Computed values

With DFT-HSE06, we obtain for SiGe (R3m) (biaxial ε_∥ = -3%, (11-20) plane) (remark: doubtful: the k-points may have missed a band edge, or a crossing of bands) a calculated band gap of 0.4 eV. In the lab, Si0.5Ge0.5 (alloy, amorphous) shows an optical gap of 1.43 eV (film, hydrogenated a-Si,Ge:H, about 50 at.% Ge, magnetron sputtered, Tauc plot).